DFT results

## otherwise clean InP(001)(2×4) terminated by heterodimers, reaction AsH2C(CH3)3(g) + Cl* → AsHC(CH3)3* + HCl(g) (exchange with a surface group; the molecule's H atom bonds to the surface group's Cl atom, and the rest of the molecule stays on the surface) at a surface In atom, a neighbouring P bears H, 2.77 nm² cell
r²SCAN+rVV10 results
remark: charges from the smooth valence density
Bader atomic charge on the reacting In centre at the saddle point: 0.67 e
Bader atomic charge on the reacting Cl centre at the saddle point: -0.49 e
Bader atomic charge on the reacting As centre at the saddle point: 0.12 e
Bader atomic charge on the reacting H centre at the saddle point: 0.23 e